{"formula": "Ni2BiSbO8", "sg": "#44", "xc": "rMS-RPBEl", "remark": "doubtful: it includes the strain energy of another functional's geometry", "mixing enthalpy with respect to I41md NiBiO4 and I41md NiSbO4 [meV/atom]": 6.453}